First-principles data

r2SCAN with semicore states gives an O atom (bonded to 2 In and 1 Ga at 1.86 to 2.10 Å) (the lower in coupling of 2 such) in InGaZnO$_4$ in a low-density amorphous state at 5.53 g/cm³ (quenched, defect-free, sample ID 7) (remark: such values missed their lab check; a learned potential made the glass) a quadrupole coupling C_Q of ¹⁷O of 4.70 MHz.